Q: What does PET-OMat-S (machine-learned potential) give for neutral Li$_{\mathrm{i}}$ in ZnSnO$_3$ (R32) (40-atom cell, from the pure elements)?
A: The formation enthalpy is -1.16 eV.

Q: What does PBE+D3(BJ) give for neutral S$_{\mathrm{Se}}$ in Zn$_2$SSe (R3m) (28-atom cell, from the pure elements) (remark: doubtful: it includes the strain energy of another functional's geometry)?
A: The formation enthalpy is -0.62 eV.

Task: estimate the PBEsol result for a neutral Te vacancy (next to 3 Hg and 1 Zn) in HgZn2SeTe2 (P3m1) (24-atom cell, from the pure elements).
Answer: formation enthalpy 1.20 eV

Task: estimate the PBEsol result for neutral interstitial hydrogen in Re2RuPtSi2 (Pmn2_1, orthorhombic) (24-atom host supercell, chemical potentials taken from the elemental phases).
Answer: formation enthalpy 0.64 eV

Task: estimate the MACE-MPA-0 (machine-learned potential) result for a neutral Ge-on-Sn antisite in Si2GeSn (P-4m2) (32-atom cell, from the pure elements).
Answer: formation enthalpy -0.23 eV

Q: What does PET-OMAD-S (machine-learned potential) give for a neutral C vacancy in Zr2InC MAX phase (P63/mmc) (32-atom cell, from the pure elements)?
A: The formation enthalpy is 3.11 eV.

Task: estimate the PBE result for neutral Al$_{\mathrm{i}}$ in Al$_3$P$_2$As (P1) (24-atom cell, from the pure elements).
Answer: formation enthalpy 3.50 eV

Task: estimate the PET-MAD-S 1.6+D3(BJ) (machine-learned potential) result for neutral V$_{\mathrm{Sn}}$ (site 2 of 3) in Sn$_3$Ge$_5$ (P3m1) (32-atom cell, Sn-rich).
Answer: formation enthalpy 2.50 eV

Q: What does LDA give for neutral Al$_{\mathrm{Ga}}$ (site 1 of 2) in InGa$_2$AlO$_6$ (R3) (40-atom cell, from the pure elements) (remark: doubtful: it includes the strain energy of another functional's geometry)?
A: The formation enthalpy is -2.76 eV.

Q: What does LDA give for neutral V$_{\mathrm{In}}$ (site 4 of 4) in In$_2$GaAs$_2$Sb (P3m1) (36-atom cell, from the pure elements) (remark: doubtful: it includes the strain energy of another functional's geometry)?
A: The formation enthalpy is 1.95 eV.

Task: estimate the PET-OMat-S+D3(BJ) (machine-learned potential) result for neutral V$_{\mathrm{Sn}}$ (site 1 of 3) in Sn$_3$Ge$_3$N$_8$ (Pm) (28-atom cell, from the pure elements).
Answer: formation enthalpy 8.04 eV

Q: What does PBEsol give for neutral V$_{\mathrm{Si}}$ (site 1 of 10) in SnGeSi$_{10}$ (Cm) (36-atom cell, from the pure elements)?
A: The formation enthalpy is 2.23 eV.